First-principles data

Crystal  System  Functional  Remark  EA [eV]
BiSbSe2Te  atomically thin sheet, uniaxial strain εxx = +1%, x ∥ shortest lattice vector  HSE  doubtful  4.7
GePH6F  sheet  DFT-LDA  doubtful  3.1
BiSnSbS4  atomically thin sheet  GGA-PBE  doubtful  5.2
Sb2S3  atomically thin sheet, both in-plane lattice constants changed by -0.5%  GGA-PBEsol  -  5.1
GaTe  sheet  GGA-PBE  -  3.8
GaInSe2  atomically thin sheet, uniaxial strain εxx = +0.8%, x ∥ shortest lattice vector  GGA-PBE  doubtful  4.5
Zn2NBr  atomically thin sheet, both in-plane lattice constants changed by +2%  DFT-LDA  doubtful  3.3
In2SeS  sheet, +1.2% biaxial strain in its plane  r²SCAN+D4  doubtful  4.4